crystal & symmetry & system & theory & remark & result \\
\hline
GaAl2P3 & Cc & -1% uniaxial strain along [100] & PBEsol+D3(BJ) & - & calculated minimum vertical band gap 1.756 eV \\
trigonal C4 Pb7 Si1 & P3m1 & - & MS-PBEl & - & density of states within about 0.4 eV of the Fermi energy 0.305 states/eV per atom \\
rhombohedral Br1 F2 Rb1 & R-3m & - & AM05 & - & average volume per atom 28.3 Å³/atom \\
Mn4CoAl5 & P4/mmm & - & GGA-PBEsol & - & average volume per atom 12.4 Å³/atom \\
orthorhombic As1 Cs3 O2 S2 & Imm2 & - & r²SCAN & - & average volume per atom 32.1 Å³/atom \\
FeNi5Al2 & I4/mmm & - & PET-OMat-S (machine-learned potential) & - & C44 117.8 GPa; Hill-averaged Poisson ratio 0.303; polycrystalline longitudinal elastic wave velocity vl 6.024 km/s; transverse acoustic velocity vT in polycrystalline form 3.204 km/s; θD^el 472.9 K \\
tetragonal K1 Li1 Te2 Zn1 & I-4m2 & - & PET-OMAD-S (machine-learned potential) & - & softest optical mode frequency at q = 0 (negative if unstable) 70.05 cm^-1 \\
tetragonal Ge1 Mn8 & I4/mmm & (001) biaxial strain, ε = -0.8% & GGA-PBEsol & - & average volume per atom 10.7 Å³/atom \\
Cs4SrCaMg2Bi4 & Ama2 & - & LDA & doubtful: it includes the strain energy of another functional's geometry & formation energy per atom -0.72 eV atom⁻¹ \\
rhombohedral Al4 In1 N7 Sc2 & R3m & (0001) biaxial strain, ε = -2% & GGA-PBEsol & - & average volume per atom 11.9 Å³/atom \\
monoclinic Au1 Cu2 Pd3 Pt2 & C2/m & +2.4% uniaxial strain parallel to [010] & r²SCAN & - & density of states within about 0.2 eV of the Fermi energy 0.750 states/eV per atom; energy difference ΔE with respect to the unstrained lattice 2.726 meV/atom; stress along the uniaxial loading direction (positive for tension) 2.716 GPa \\
Mg2TiGeO6 & C2/m & - & rigid-ion Morse (force field) & - & softest optical mode frequency at q = 0 (negative if unstable) 107.5 cm^-1 \\